Calculated properties

crystal, case, functional, remark, energy barrier for permeation from the gas phase to the highest saddle point on the most favourable path through the glass [eV], "diffusion activation energy E_D (maximum along the most favourable pathway through the glass, measured from the most stable site) [eV]", zero-point energy correction to the permeation barrier [eV]
standard-density a-SiO₂ network prepared by the bond-switch technique, "one Kr atom, diffusion bottleneck of a single cell, in an Si10O10 ring, centered 2.59 Å from the closest atom of the guest-free glass, closest contact d(Kr–O) = 2.85 Å", r²SCAN+rVV10, this method missed its lab check on average over such films; the glass is a bond-switching model, 0.67, 0.96, 0.02